1. low-density non-crystalline InGaZnO4 (mass density 5.24 g/cm³), Zn atom (bonded to 4 O at 1.92 to 2.09 Å), defect-free, quenched sample 3: LAK on r2SCAN geometries (remark: such values missed their lab check; a learned potential made the glass) ⁶⁷Zn quadrupolar coupling constant C_Q -21.1 MHz